Calculated properties

[RPBE] Mo, vacancy-assisted diffusion of substitutional Pd on Mo sites, path: the lowest for long-range travel: E_m = 1.23 eV
[PBEsol + spin-orbit coupling + Boltzmann transport] P21/m AuAl(010) under a thin melt-quenched Al2O3 layer, layer of 50 atoms per nm², mean of 2 samples, 160 Å² surface cell, cell with β = 92° (remark: the same calculation in r2SCAN missed its lab check on pure metals; a learned potential made the layer; a wider cell would probably scatter more): fraction of drift momentum lost in surface scattering, 1 - p (0 if specular) = 0.691, Δρ·d per surface, thick-film limit, averaged over current directions = 14.49 μΩ cm nm, thickness-normalised excess resistivity Δρ·d for one surface of a thick film, current in the [100] direction = 18.69 μΩ cm nm, added resistivity times thickness per surface of a thick film (current perpendicular to [100]) = 10.29 μΩ cm nm
[optB88-vdW//r²SCAN+rVV10] clean ruthenium (0001) surface, reaction MoCl5 → MoCl4* + Cl* at a full inhibitor layer of butanal (bound by butanal → C4H7O* + ½ H2; 3.8 per nm²), less one molecule per cell,, 1.57 nm² periodic slab model (remark: not checked against measurements; the inhibitors move aside, over an unknown barrier): reaction energy from the separated reactants to the adsorbed products = -3.67 eV
[PBEsol] oxygen-deficient Pb-doped rutile TiO2 (1 Ti-site Pb and 1 O vacancy in 12 f.u.), min-energy config. found, stress = 0, SG Pm (remark: not checked against measurements; the rutile cell is partly reconstructed; the rutile cell can't hold a distortion that may lower it): lowest zone-centre optical mode frequency (35-atom cell, LO–TO splitting neglected) = 48 1/cm, highest zone-centre optical phonon frequency in the 35-atom cell without LO-TO splitting = 863 1/cm
[DLPNO-CCSD(T)/CBS//B3LYP-D4 plus ωB97M-V/SMD solvation] HF2⁻-mediated Si–N bond scission in the SiBN model cluster Si(OH)3-NHBH2 in water, extra explicit waters: 3, etchant: 1 M, mechanism: associative (remark: this method missed its lab check; the change with temperature is unreliable; ωB97M-V's Si-N barriers are far below those from measured etch rates): lg(k/s⁻¹) per bond from Eyring theory at 80 °C and c(etchant) = 1 mol/L = 1.4
[HSE06-D3(BJ)//r²SCAN+rVV10] dimerized Si(100)-(2×1) with one terminal Si-F bond per dimer atom, etch step (*Si)SnF3 + HF(g) → *SiH + SnF4(g) (HF breaking the last Sn-Si back bond; once the site has reacted with 2 F2; Sn in place of the reacting Si atom), lateral cell size: 1.18 nm² (remark: not checked against measurements): adsorption energy ΔE_ads of the unreacted species (more negative = more strongly bound) = -0.34 eV
[binary-encounter-Bethe (BEB) theory on Hartree-Fock orbitals with an ωB97M-V threshold] gaseous HfCp(OH)3, name: (cyclopentadienyl)trihydroxohafnium (remark: not checked against measurements; Hartree-Fock's electronic state may differ from DFT's): total electron-impact ionization cross section at 70 eV = 19.3 Å², total electron-impact ionization cross section at 100 eV = 19.2 Å², total electron-impact ionization cross section at 200 eV = 15.8 Å², total electron-impact ionization cross section at 500 eV = 9.56 Å², total electron-impact ionization cross section at 1000 eV = 5.87 Å²
[HISS] nitrogen incorporated in place of oxygen in an amorphous oxide of In, Ga and Zn in the atomic ratio 3:1:1, threefold O site in the pristine host with Zn at 1.92 Å and In at 2.06 and 2.08 Å, E_F = E_C, ½N2 and ½O2 as references (remark: a learned potential made the glass; not checked against measurements, and a related check on crystals missed; one site in one model): formation energy in charge state +1 = 5.87 eV, formation energy in charge state -1 = 3.86 eV
[optB88-vdW//rev-vdW-DF2] elementary step BCl3* + * → BCl2* + Cl* on Co(0001) (remark: not checked against measurements): ΔE of reaction with adsorbates at infinite separation = -0.55 eV
[PBEsol + Boltzmann transport with electron-phonon scattering] anti-NiAs-type RhB (remark: the same calculation in r2SCAN missed its lab check): ρ_ph along the a axis at 295 K = 8.62 μΩ-cm, c-axis phonon-limited resistivity at 295 K = 5.55 μΩ-cm, phonon-limited electrical resistivity at 295 K from the direction-averaged conductivity = 7.28 μΩ-cm, EMFP at 295 K (ρλ product / phonon-limited resistivity) = 24.7 nm
[DD-PBE0] defect of charge +2 consisting of holes self-trapped as a peroxide in amorphous InGaZnO4 obtained by cooling at 270 kelvin per picosecond, average over VBM sites, E_F at the CBM, referenced to the pristine film (remark: a learned potential made the glass; not checked against measurements, and a related check on crystals missed): formation energy in charge state +2 = 4.40 eV
[LDA on r²SCAN+rVV10 geometries] ferroelectric o-phase (Pca21) Hf0.5Zr0.5O2 (111) layer between two grounded Ru (0001) contacts, 6 cation planes thick, ordered alloy, hcp Ru strained to fit the film, abrupt single-domain model, polarization counted from cubic fluorite, with Nb in place of all the outermost cations and 1/2 O added for each outermost cation at its top interface (remark: not checked against measurements; such voltages were far off in lab checks, mostly with the wrong sign): (φ_n^top − φ_n^bottom)/e at zero displacement field = -0.29 V
[r²SCAN] amorphous In-Ga-Zn-O (In:Ga:Zn = 2:1:1), O atom (bonded to 3 In and 1 Ga; 3.49 Å from the defect) at an O vacancy (charge 0; the missing O was bonded to 2 In and 1 Ga; nearest metals Ga at 1.6 Å, In at 1.7 Å, In at 2.2 Å, Zn at 3.8 Å and In at 3.9 Å) (remark: not checked against measurements; a learned potential made the glass; with the core hole its sign may differ): initial-state O 1s core-level shift (CLS) from the mean O binding energy in the defect-free film = -0.10 eV, defect-induced initial-state shift in the O 1s binding energy of the same atom = 0.25 eV
[r²SCAN] baddeleyite (ZrO2), v_O defect, oxygen site having 3 zirconium neighbours, mean distance 2.09 Å, excess of spin-up over spin-down worth 0 μB at charge +2 and 1 μB at charge +1 (remark: from an extrapolated curve; such barriers missed their lab check, and real ones can be far lower): classical electron-capture energy barrier from the crossing of the configuration-coordinate curves, initial charge +2 = 0.02 eV
[r²SCAN ΔSCF on r²SCAN+rVV10 geometries] bare (110) face of RuAl, surface Ru atom (bonded to 6 Al and 4 Ru, and to C and O of the adsorbate; 0.1 Å above the adsorbate-free surface's top heavy atom) beside intact adsorbed acetic acid, coverage 1.00 × 10¹⁴ cm⁻² (remark: its lab check passed, but had no case like this): XPS chemical shift of Ru 3d5/2 from the substrate component = 0.46 eV, Ru 3d5/2 CLS in the initial-state approximation, relative to the substrate peak = 0.44 eV, final-state term of ΔE_B(Ru 3d5/2) relative to the substrate peak = 0.02 eV
[r²SCAN] nickel-doped HfO2 in the polar Pca2_1 phase, Ni on 3.12% of cation sites with compensating V_O on 1.56% of O sites, zero external stress, single Hf31NiO63 SQS cell, lowest-lying free (unconstrained) switching path found, 32-f.u. cell (remark: not checked against measurements): energy barrier to polarisation reversal, ΔE_b = 62.0 meV per formula unit
[CCSD(T)//ωB97X-D3(BJ)] reaction YCl3(NH3)(g) + e⁻ → YCl2(NH3)⁻(g) + Cl(g) (remark: not checked against measurements): thermochemical threshold at 0 K = 4.59 eV
[r²SCAN-D4//ωB97X-D3(BJ)] gas-phase dissociative ionization e⁻ + InMe(OAc) → In(OAc) + CH3⁺ + 2 e⁻ (remark: not checked against measurements): thermochemical threshold at 0 K = 10.88 eV
[RPBE] Ti self-diffusion along the (11-21)[1-100] symmetric tilt grain boundary in hcp Ti (remark: the same calculation in r2SCAN missed its lab check): vacancy migration barrier along [1-100] (Ti vacancy) = 0.17 eV, vacancy migration barrier along [11-2-6] (Ti vacancy) = 0.17 eV, E_m^SIA along [1-100] for Ti = 0.55 eV
[r²SCAN] bixbyite In2O3 (Ia-3, No. 206), v_In-W_In pair, charge state 0, on the In site with 6 O neighbors at 2.18 Å and the In site with 6 O neighbors at 2.13–2.23 Å: Bader charge of one In atom 5.0 Å from the defect center = 1.94 e
[r²SCAN] NiAl (Pm-3m, No. 221), vanadium on a nickel site at an antiphase domain boundary lying on (110), R = 1/2[1-11], after in-plane sliding away from the ideal structure (remark: not checked against measurements): E_seg at the site nearest the fault plane, negative for binding = -0.093 eV
[r²SCAN+rVV10] cation-deficient wurtzite AlN with 2.08% of cation sites vacant to compensate O on 6.25% of anion sites, (0001) film, biaxial misfit strain +1%, Al47N45O3 computational cell: mass density ρ = 3.208 g cm⁻³, effective polar phonon frequency perpendicular to c = 663 1/cm, ω_eff,∥ of the polar phonons (∥ c) = 586 1/cm
[r²SCAN ΔSCF on r²SCAN+rVV10 geometries] (0001)-oriented wurtzite-phase ZnO, surface-hydroxylated to 5.6 bridging OH groups/nm², O atom (in C2H5O3Zn; bonded to C and O) of the adsorbed product of the step O-ZnEt* + O3 → O-Zn(OOOEt)* (earlier: ZnEt2 binds at O-H and loses Et as C2H6), coverage 0.92 × 10¹⁴ cm⁻² (remark: its lab check passed, but had no case like this; the slab has an unscreened polarization field; the slab's own field lowers the top's lines by roughly 0.2 eV against the substrate's; the product may have lower forms; less sure, as electrons probably drifted into a level that the hole pulls down): oxygen 1s ionisation energy referred to the adsorbate-free surface's vacuum level after calibration against a single measured line = 536.37 eV, XPS chemical shift of O 1s from the substrate component = 3.09 eV
[r²SCAN+rVV10] Hf0.5Zr0.5O2:Si (Pca2₁, Si on 6.25% of cation sites), zero external stress, random alloy modelled by one Hf15Zr15Si2O64 SQS: average effective coordination number of Si = 4.9, mean bond length of silicon atoms = 1.739 Å, average effective coordination number of Hf = 6.3, mean bond length of hafnium atoms = 2.115 Å, average effective coordination number of Zr = 6.5, mean bond length of zirconium atoms = 2.133 Å
[r²SCAN] O-vacancy defect near the interface between Al2O3 and Ge(001), 3.4 Å into the amorphous Al2O3 from interface 2, the lower (001) face of Ge against Al2O3, at a site bonded to 3 Al, Fermi level at the VBM of Ge, against O2 molecules (remark: one site in one model; includes a wider rearrangement of the stack; not converged with the cell's size; not checked against measurements): defect formation energy in charge state +1 = 5.99 eV
[transition-state theory on rev-vdW-DF2//r²SCAN+rVV10 (no better than guessing on published processes)] bare molybdenum(110) versus amorphous SiO2, OH coverage 4.1 nm⁻², initial uptake of MoCl5 after the inhibitor trichloro(propyl)silane (100 Pa; a layer with a one-molecule gap in each cell wherever it stays), precursor pressure of 10 Pa (remark: this method missed its lab check on sticking probabilities; first steps on ideal surfaces, not a film's selectivity; one patch of a glass that a learned potential made; the slab has a lower form; this approach missed its lab check on selectivity; uptake on Mo(110) may be too high; uptake on SiO2 may be too low): log10 of the Mo(110)/SiO2 uptake rate ratio at 250 °C = 2.0
[HSE06] Si2N2O (Cmc21), interstitial H, in its lowest form at each charge (remark: not checked against measurements): change in defect formation energy at -1.5% volumetric strain under hydrostatic deformation, charge state +1, Fermi level at the VBM = -50 meV, change in defect formation energy at +1.5% volumetric strain under hydrostatic deformation, charge state +1, Fermi level at the VBM = 34 meV, ΔE_form (-2% biaxial strain, (001) plane, q = +1, E_F at VBM) = -179 meV, ΔE_form (+2% biaxial strain, (001) plane, q = +1, E_F at VBM) = 48 meV, strain-induced shift in formation energy for charge state q = +1 with E_F at the valence band maximum, uniaxial stress along [100], ε = -1% = -31 meV, strain-induced shift in formation energy for charge state q = +1 with E_F at the valence band maximum, uniaxial stress along [100], ε = +1% = 28 meV
[harmonic transition-state theory on RPBE//rev-vdW-DF2] the reaction Me-amd* + H2O* → HMe-amd* + OH* on Rh(111), HMe-amd: N,N'-dimethylacetamidine, Me-amd: N,N'-dimethylacetamidinate: log10 of the forward rate constant in site⁻¹ s⁻¹ at 200 °C and unit coverages = 3.7, log10 of the forward rate constant in site⁻¹ s⁻¹ at 300 °C and unit coverages = 4.7, log10 of the forward rate constant in site⁻¹ s⁻¹ at 400 °C and unit coverages = 5.5, log10 of the reverse rate constant in s⁻¹ at 300 °C, per site at unit coverages = 13.0
[ωB97M-V/SMD//B3LYP-D4] aqueous cleavage of the Si-Si bond of SiH2(OH)-SiH2BH3⁻ (a cluster model of boron-doped silicon) by water, model with 3 extra explicit waters, reacting directly in pure water without forming an adduct (remark: this method missed its lab check): relative Gibbs energy of the pre-reactive complex (25 °C, separated reactants as zero) = 17.5 kJ mol⁻¹, free-energy barrier from the separated reactants for Si–O bond formation and Si–Si bond cleavage with 4 hydrogen transfers at 25 °C = 176.7 kJ mol⁻¹, ΔG(separated reactants → product complex) at 25 °C = -92.8 kJ mol⁻¹
[rev-vdW-DF2] substrate-free 1L 2H-WTe2 with one Au adatom (remark: a further charge may be stable): equilibrium charge state at midgap = 0.00 e
[r²SCAN ΔSCF] amorphous In-Ga-Zn-O (In:Ga:Zn = 5:1:6), Zn atom (neighbours O at 1.93, 1.96, 1.97 and 2.01 Å; nearest metal Zn at 2.73 Å), pristine structure from quench run 1 (remark: not checked against measurements; a learned potential made the glass): zinc 2p core-level binding energy minus its mean value in the film without defects = -0.16 eV
[HSE06 + Boltzmann transport with a constant relaxation time] LaNiSi2 (Cmcm, No. 63), r²SCAN geometry, c < a < b setting (remark: the same calculation in r2SCAN missed its lab check on Hall coefficients for a constant mean free path; so anisotropic that a polycrystal's value can lie far from the mean): ordinary R_H (B ∥ a, B → 0, 295 K) = 3.46 ×10⁻¹⁰ m³/C, ordinary Hall coefficient R_0 at 295 K in a weak field parallel to b (negative for electron-like carriers) = 0.180 ×10⁻¹⁰ m³/C, R_H (ordinary, B → 0, B ∥ c, T = 295 K, negative if electron-like) = 3.21 ×10⁻¹⁰ m³/C, orientation-averaged normal Hall coefficient at 295 K (low field, negative for n-type conduction) = 2.28 ×10⁻¹⁰ m³/C